TiZr<sub>3</sub>N<sub>4</sub> (space group #139) by vdW-DF2 (remark: doubtful: it includes the strain energy of another functional's geometry) -> energy of formation -1.64 eV/atom
NiRh<sub>2</sub>Mg (space group #119) by SevenNet-l3i5 (machine-learned potential) -> energy of formation -0.17 eV/atom
Cd<sub>3</sub>Zn<sub>3</sub>S<sub>4</sub>Se<sub>2</sub> (space group #1) by PBEsol+D3(BJ) (remark: doubtful: it includes the strain energy of another functional's geometry) -> energy of formation -0.64 eV/atom
divanadium pentoxide (V<sub>2</sub>O<sub>5</sub>) (space group #14), 2D sheet, 1 layer by r2SCAN+rVV10 (remark: doubtful: it includes the strain energy of another functional's geometry) -> energy of formation -2.32 eV/atom
HgCd<sub>2</sub>S<sub>2</sub>Se (space group #36) by r2SCAN+SOC (remark: doubtful: it includes the strain energy of another functional's geometry) -> energy of formation -0.62 eV/atom
ZrAuAl2 (space group Cmcm) by r2SCAN+SOC (remark: doubtful: it includes the strain energy of another functional's geometry) -> energy of formation -0.62 eV/atom
Zn<sub>2</sub>PdNb (space group #123) by r2SCAN -> energy of formation -0.31 eV/atom
TiHoGe (space group #129) by SCAN+rVV10 (remark: doubtful: it includes the strain energy of another functional's geometry) -> energy of formation -0.87 eV/atom
Mo<sub>3</sub>W<sub>4</sub>C<sub>7</sub> (space group #187) by LDA (remark: doubtful: it includes the strain energy of another functional's geometry) -> energy of formation -0.23 eV/atom
Pt<sub>2</sub>YSrP<sub>2</sub> (space group #164) by PBEsol -> energy of formation -1.28 eV/atom
RhZrMg (space group #129) by r2SCAN-L (remark: doubtful: it includes the strain energy of another functional's geometry) -> energy of formation -0.53 eV/atom
TaAl (space group P63/mmc) by r2SCAN+SOC (remark: doubtful: it includes the strain energy of another functional's geometry) -> energy of formation -0.24 eV/atom; vs measured: TaAl (phase not stated): formation enthalpy = -19.2 kcal/mol (298 K)